First-principles data

CdCu2GeS2Te2 (Fmm2, No. 42) | r2SCAN | volumetric mass density 5.470 g/cm³ | mean nearest-neighbour distance 2.416 Å | lattice parameter a 8.240 Å | cell parameter along the b axis 8.285 Å | cell parameter along the c axis 11.23 Å | average distance d_avg from S to the 4 nearest atoms 2.393 Å
CuAuZnGeS4 (I-4) | r2SCAN | volumetric mass density 5.521 g/cm³ | mean nearest-neighbour distance 2.303 Å | lattice parameter a 5.405 Å | cell parameter along the c axis 10.85 Å | average distance d_avg from Cu to the 4 nearest atoms 2.315 Å | average distance d_avg from Au to the 4 nearest atoms 2.475 Å
yttrium sulfofluoride (P63mc, No. 186) | r2SCAN | volumetric mass density 4.020 g/cm³ | mean nearest-neighbour distance 2.475 Å | lattice parameter a 3.958 Å | cell parameter along the c axis 8.522 Å | avg. NN distance at the S site (10 neighbors) 2.972 Å; vs measured: YSF (hexagonal β, P63/mmc): density = 3.97 g/cm³ (X-ray density)
Cu4NbLi (F-43m, No. 216) | r2SCAN | volumetric mass density 7.477 g/cm³ | mean nearest-neighbour distance 2.538 Å | lattice parameter a 6.801 Å | avg. NN distance at the Li site (16 neighbors) 2.850 Å
LuMgNS (P4/mmm, No. 123) | r2SCAN | volumetric mass density 6.561 g/cm³ | mean nearest-neighbour distance 2.422 Å | lattice parameter a 3.426 Å | cell parameter along the c axis 5.291 Å | avg. NN distance at the Lu site (6 neighbors) 2.497 Å
Cs2RuBr2Cl4 (I4/mmm) | r2SCAN | volumetric mass density 3.878 g/cm³ | mean nearest-neighbour distance 2.678 Å | lattice parameter a 7.486 Å | cell parameter along the c axis 10.21 Å | mean Br NN distance 2.505 Å | mean Cl NN distance 2.341 Å
PtYAs (P-6m2, No. 187) | r2SCAN | volumetric mass density 9.781 g/cm³ | mean nearest-neighbour distance 2.682 Å | lattice parameter a 4.255 Å | cell parameter along the c axis 3.887 Å | avg. NN distance at the Y site (12 neighbors) 3.132 Å
TiZrHfTe5S (P1, No. 1) | r2SCAN+D3(BJ) | volumetric mass density 6.342 g/cm³ | mean nearest-neighbour distance 2.662 Å | lattice parameter a 6.660 Å | cell parameter along the b axis 6.683 Å | cell parameter along the c axis 6.698 Å | average distance d_avg from S to the 3 nearest atoms 2.501 Å
AgRhCo4Al6 (I4/mmm) | r2SCAN | volumetric mass density 6.815 g/cm³ | mean nearest-neighbour distance 2.482 Å | lattice parameter a 3.979 Å | cell parameter along the c axis 18.73 Å | average distance d_avg from Rh to the 14 nearest atoms 2.798 Å | average distance d_avg from Ag to the 14 nearest atoms 2.804 Å
AlIn5As2Sb4 (P3m1, No. 156) | r2SCAN | volumetric mass density 5.359 g/cm³ | mean nearest-neighbour distance 2.710 Å | lattice parameter a 4.487 Å | cell parameter along the c axis 22.00 Å | avg. NN distance at the In site (4 neighbors) 2.759 Å
BSb (R-3m) | r2SCAN | volumetric mass density 5.931 g/cm³ | mean nearest-neighbour distance 2.015 Å | lattice parameter a 3.736 Å | cell parameter along the c axis 18.42 Å | avg. NN distance at the Sb site (4 neighbors) 2.431 Å
NbLuYAsO8 (I-4m2, No. 119) | r2SCAN | volumetric mass density 5.701 g/cm³ | mean nearest-neighbour distance 1.851 Å | lattice parameter a 7.118 Å | cell parameter along the c axis 6.434 Å | avg. NN distance at the Nb site (4 neighbors) 1.837 Å
GaB3N2Sb2 (Imm2, No. 44) | r2SCAN+D3(BJ) | volumetric mass density 4.704 g/cm³ | mean nearest-neighbour distance 1.969 Å | lattice parameter a 2.902 Å | cell parameter along the b axis 18.76 Å | cell parameter along the c axis 4.845 Å | avg. NN distance at the Sb site (3 neighbors) 2.428 Å
InLiMg2Se4 (Cm, No. 8) | HSE06 | volumetric mass density 3.830 g/cm³ | mean nearest-neighbour distance 2.549 Å | lattice parameter a 15.46 Å | cell parameter along the b axis 4.213 Å | cell parameter along the c axis 7.338 Å | conventional unit cell angle β 118.1 °
NiHfSi4 (R-3m, No. 166) | r2SCAN | volumetric mass density 6.290 g/cm³ | mean nearest-neighbour distance 2.370 Å | lattice parameter a 3.687 Å | cell parameter along the c axis 23.52 Å | avg. NN distance at the Hf site (8 neighbors) 2.743 Å
CdMnIn2F6 (Fm-3m, No. 225) | r2SCAN (remark: not the ground state) | volumetric mass density 5.276 g/cm³ | mean nearest-neighbour distance 2.299 Å | lattice parameter a 8.632 Å | avg. NN distance at the Cd site (6 neighbors) 2.222 Å
Ga3AgSr (I4mm, No. 107) | r2SCAN | volumetric mass density 6.314 g/cm³ | mean nearest-neighbour distance 2.767 Å | lattice parameter a 4.331 Å | cell parameter along the c axis 11.35 Å | mean distance between the Ga site and its first-shell neighbors 2.648 Å
La2B (R-3m, No. 166) | PBEsol | volumetric mass density 5.752 g/cm³ | mean nearest-neighbour distance 2.672 Å | lattice parameter a 3.842 Å | cell parameter along the c axis 19.55 Å | avg. NN distance at the La site (3 neighbors) 2.672 Å
Cd3ZnO4 (I4/mmm) | r2SCAN | volumetric mass density 7.891 g/cm³ | mean nearest-neighbour distance 2.209 Å | lattice parameter a 4.628 Å | cell parameter along the c axis 9.171 Å | avg. NN distance at the Cd site (6 neighbors) 2.337 Å
TiZnSc2O6 (R-3, No. 148) | r2SCAN | volumetric mass density 4.425 g/cm³ | mean nearest-neighbour distance 1.993 Å | lattice parameter a 5.305 Å | cell parameter along the c axis 13.82 Å | avg. NN distance at the Sc site (3 neighbors) 2.034 Å
Cd4Bi2O (I4/mmm) | r2SCAN | volumetric mass density 8.788 g/cm³ | mean nearest-neighbour distance 2.503 Å | lattice parameter a 4.782 Å | cell parameter along the c axis 14.60 Å | mean distance between the Cd site and its first-shell neighbors 2.365 Å
CuCoRu2 (R-3m, No. 166) | r2SCAN | volumetric mass density 10.71 g/cm³ | mean nearest-neighbour distance 2.575 Å | lattice parameter a 2.619 Å | cell parameter along the c axis 25.44 Å | avg. NN distance at the Co site (12 neighbors) 2.590 Å
Sn3Mg2S3Se2 (R-3m, No. 166) | HSE06 | volumetric mass density 4.744 g/cm³ | mean nearest-neighbour distance 2.788 Å | lattice parameter a 4.010 Å | cell parameter along the c axis 49.68 Å | avg. NN distance at the Sn site (6 neighbors) 2.930 Å
IrTiSr (P4/nmm, No. 129) | r2SCAN | volumetric mass density 7.037 g/cm³ | mean nearest-neighbour distance 2.798 Å | lattice parameter a 4.268 Å | cell parameter along the c axis 8.489 Å | avg. NN distance at the Ti site (4 neighbors) 2.523 Å